DFT results

r²SCAN with independent particles and HSE06's gap, at 589 nm predicts that paratellurite (TeO2) has a refractive-index anisotropy Δn at 589 nm (when below the direct energy gap) of 0.126 and a refractive index at 589 nm (for photon energies below the direct gap) of 2.29.
r²SCAN with independent particles and HSE06's gap, at 589 nm gives AcTeBr (P21/c) a refractive-index anisotropy Δn at 589 nm (when below the direct energy gap) of 0.240 and a refractive index at 589 nm (for photon energies below the direct gap) of 2.42.
r²SCAN with independent particles and HSE06's gap, at 589 nm predicts that RbP4N7 (Pnma) has a refractive-index anisotropy Δn at 589 nm (when below the direct energy gap) of 0.040 and a refractive index at 589 nm (for photon energies below the direct gap) of 1.98.
r²SCAN+rVV10 with independent particles and HSE06's gap, at 589 nm predicts that SbSeBr (Pnma) has a refractive-index anisotropy Δn at 589 nm (when below the direct energy gap) of 0.536 and a refractive index at 589 nm (for photon energies below the direct gap) of 3.46.
r²SCAN with independent particles and HSE06's gap, at 589 nm predicts that TaNbO5 (I4/mmm) has a refractive-index anisotropy Δn at 589 nm (when below the direct energy gap) of 0.016 and a refractive index at 589 nm (for photon energies below the direct gap) of 2.16.
r²SCAN+rVV10 with independent particles and HSE06's gap, at 589 nm gives 2H-CuAlO2 (P63/mmc) a refractive-index anisotropy Δn at 589 nm (when below the direct energy gap) of 0.378 and a refractive index at 589 nm (for photon energies below the direct gap) of 2.26.
r²SCAN with independent particles and HSE06's gap, at 589 nm predicts that CdTiS3 (I-42d) has a refractive-index anisotropy Δn at 589 nm (when below the direct energy gap) of 0.048 and a refractive index at 589 nm (for photon energies below the direct gap) of 2.70.
r²SCAN+rVV10 with independent particles and HSE06's gap, at 589 nm gives Cs2SnO2 (P212121) a refractive-index anisotropy Δn at 589 nm (when below the direct energy gap) of 0.087 and a refractive index at 589 nm (for photon energies below the direct gap) of 2.10.
r²SCAN with independent particles and HSE06's gap, at 589 nm gives BaSbS3 (P21/c) a refractive-index anisotropy Δn at 589 nm (when below the direct energy gap) of 0.108 and a refractive index at 589 nm (for photon energies below the direct gap) of 2.46.
r²SCAN+rVV10 with independent particles and HSE06's gap, at 589 nm gives Cs2Pd3S4 (Fmmm) a refractive-index anisotropy Δn at 589 nm (when below the direct energy gap) of 0.090 and a refractive index at 589 nm (for photon energies below the direct gap) of 2.79.
r²SCAN with independent particles and HSE06's gap, at 589 nm gives SnTaNF4 (P4) a refractive-index anisotropy Δn at 589 nm (when below the direct energy gap) of 0.441 and a refractive index at 589 nm (for photon energies below the direct gap) of 1.96.
r²SCAN with independent particles and HSE06's gap, at 589 nm gives K5InB6O12 (C2) a refractive-index anisotropy Δn at 589 nm (when below the direct energy gap) of 0.097 and a refractive index at 589 nm (for photon energies below the direct gap) of 1.67.
r²SCAN with independent particles and HSE06's gap, at 589 nm predicts that ZnO has a refractive-index anisotropy Δn at 589 nm (when below the direct energy gap) of 0.004 and a refractive index at 589 nm (for photon energies below the direct gap) of 2.05.
r²SCAN with independent particles and HSE06's gap, at 589 nm predicts that AgMgF5 (C2/c) has a refractive-index anisotropy Δn at 589 nm (when below the direct energy gap) of 0.538 and a refractive index at 589 nm (for photon energies below the direct gap) of 2.04.
r²SCAN+rVV10 with independent particles and HSE06's gap, at 589 nm predicts that PdSeO4 (C2/c) has a refractive-index anisotropy Δn at 589 nm (when below the direct energy gap) of 0.260 and a refractive index at 589 nm (for photon energies below the direct gap) of 2.06.
r²SCAN+rVV10 with independent particles and HSE06's gap, at 589 nm gives SnWO4 (C2/c) a refractive-index anisotropy Δn at 589 nm (when below the direct energy gap) of 0.249 and a refractive index at 589 nm (for photon energies below the direct gap) of 2.48.